Simulation summary

According to mBJ, ZnGeN2 in R3m (remark: doubtful: the gap is so narrow that the bands may be inverted) has an electron effective mass of 0.14 m_e.

According to PBEsol, a two-dimensional (2D) nanosheet of GaSb (remark: doubtful) has a D(E) averaged from about 0.2 eV below to about 0.2 eV above E_F of 0.152 states/eV per atom.

At the SCAN level, InBN2 in P3m1 shows an electron effective mass of 0.20 m_e.

At the PET-MAD-S 1.6 (machine-learned potential) level, ScGa3Al4N8 in Pm shows a lowest optical-branch frequency at the BZ center (negative for an imaginary mode) of 118.5 cm⁻¹.